hexagonal La₂AuSi₃ (P6̄m2) by optB88-vdW -> volume 23.1 Å³ per atom
orthorhombic K₂OsO₂Br₂Cl₂ (Fmmm) by DFT-HSE06 -> volume 26.8 Å³ per atom
orthorhombic Ta₃Ir₆Cu₂Au (Immm) by DFT-PBEsol -> volume 14.6 Å³ per atom
cubic Li₄MgZn₃As₄ (P4̄3m) by DFT-r2SCAN -> volume 17.8 Å³ per atom
tetragonal VSn (I4/mmm) by vdW-DF3-opt2 -> volume 19.0 Å³ per atom
tetragonal BaIrGe (P4/nmm) by DFT-HSE06 -> volume 29.3 Å³ per atom
monoclinic Hg₃SeTe₂ (C2) by DFT-r2SCAN -> volume 31.4 Å³ per atom
tetragonal V₂Te (P4/nmm) by r2SCAN+rVV10 -> volume 18.1 Å³ per atom
trigonal ordered AlP₀.₅Sb₀.₅ (P3m1), at 2 GPa by GAM -> volume 24.4 Å³ per atom
hexagonal Hf₂TiMnAl₃ (P6mm), +2% uniaxial strain along [11-20] by optB86b-vdW -> volume 16.7 Å³ per atom
rhombohedral LaYSeTe (R3m) by DFT-PBEsol -> volume 27.6 Å³ per atom
hexagonal LiCuSe (P6̄m2) by DFT-r2SCAN -> volume 17.9 Å³ per atom